Calculated properties

Task: estimate the harmonic transition-state theory on RPBE//rev-vdW-DF2 result for Ru(acac)2(CO)2* → Ru(acac)2(CO)* + CO* on Al-modified Ru(0001) (Al coverage 13.2 nm⁻²) (1.59 nm² cell, acac: acetylacetonate) (remark: the surface itself rearranges; the barrier may be far too high, as the path may not begin at the reactant's lowest pose; the search may have missed a lower arrangement of the layer; may be too fast, as any rise to the separated fragments isn't counted).
Answer: log10 kf(200 °C) in s⁻¹ -1.5, log10 kf(300 °C) in s⁻¹ 1.1 and log10 kf(400 °C) in s⁻¹ 3.0

Q: What does harmonic transition-state theory on optB88-vdW//rev-vdW-DF2 give for the reaction N2H4* → 2 NH2* on Mo(321) precovered with 6.3 Br per nm² (1.11 nm² cell) (remark: the same calculation in rev-vdW-DF2 missed its lab check on clean surfaces' barriers)?
A: The log10 kf(200 °C) in s⁻¹ is 8.2, the log10 kf(300 °C) in s⁻¹ is 9.1, the log10 kf(400 °C) in s⁻¹ is 9.7 and the log10 of the backward rate constant in site⁻¹ s⁻¹ at 300 °C and unit coverages is -16.2.

Q: What does harmonic transition-state theory on RPBE//rev-vdW-DF2 give for the reaction Rh(CH2CHCHCH2)(Cp)* + O* → Rh(CH2CHCHCH2)* + cyclo[CH(O)CHCHCHCH]* on Rh(211) precovered with 7.9 O per nm² (surface cell area 1.78 nm²) (remark: the layer rearranges into a higher form than its reference, and a lower one may exist; the surface itself rearranges; only an estimate, as no saddle converged; may be too fast, as any rise to the separated fragments isn't counted)?
A: The log₁₀(k1/s⁻¹), forward step, per site with θ = 1 for each adsorbed reactant, T = 200 °C is -30.8, the log₁₀(k1/s⁻¹), forward step, per site with θ = 1 for each adsorbed reactant, T = 300 °C is -23.1 and the log₁₀(k1/s⁻¹), forward step, per site with θ = 1 for each adsorbed reactant, T = 400 °C is -17.8.

Q: What does harmonic transition-state theory on r2SCAN+rVV10//rev-vdW-DF2 give for the elementary step Ir(CH2CHCH2)(CO)3* → Ir(CO)3* + CH2CHCH2* on Ir(111) at an O precoverage of 7.4 nm⁻² (surface cell area 1.61 nm²) (remark: the same calculation in rev-vdW-DF2 missed its lab check on clean surfaces' barriers; a ligand is bound by another atom than usual; an adsorbed state may be short-lived; the barrier may be far too high, as the path may not begin at the reactant's lowest pose; a lower path, on which other bonds change too, may exist; may be too fast, as any rise to the separated fragments isn't counted)?
A: The log10 kf(200 °C) in s⁻¹ is -3.2, the log10 kf(300 °C) in s⁻¹ is -0.5 and the log10 kf(400 °C) in s⁻¹ is 1.4.